Within HSE06, Lu substituting for Mg (4-fold site) in Mg2SiO4 (space group Cmc21) (1 in 12) (remark: doubtful: it includes the strain energy of another functional's geometry) is found to have a substitutional energy of 2.20 eV.
Within HSE06+D3(BJ), tellurium substituting for selenium in W3MoS6Se2 (space group Imm2) (1 in 4) (remark: doubtful: it includes the strain energy of another functional's geometry) is found to have a substitutional energy of 0.99 eV.
Indium substituting for mercury (4-fold site) in Cs5Hg19 (space group I4/m) (1 in 19) was studied in PET-OMat-S (machine-learned potential), where its substitutional energy equals 0.39 eV.
Germanium substituting for gallium in GaSiTe4 (space group I-4) (1 in 8) was studied in PBEsol, where its substitutional energy equals 0.46 eV.
Within rev-vdW-DF2, Bi substituting for Ge (next to 3 Se and 3 Te) in Sn2Ge2SeTe3 (space group R3m) (1 in 8) (remark: doubtful: it includes the strain energy of another functional's geometry) is found to have a substitutional energy of 0.39 eV.
Within SevenNet-l3i5 (machine-learned potential), hafnium substituting for uranium in UAgCu4 (space group F-43m) (1 in 4) (remark: not the ground state) is found to have a substitutional energy of -1.21 eV.
Within r2SCAN, indium substituting for gallium (site 2 of 2) in Ti12ZnGa3 (space group P4/mmm) (1 in 6) is found to have a substitutional energy of 0.83 eV.
Selenium substituting for oxygen in rutile-type ruthenium dioxide (1 in 16) was studied in r2SCAN, where its substitutional energy equals 4.01 eV.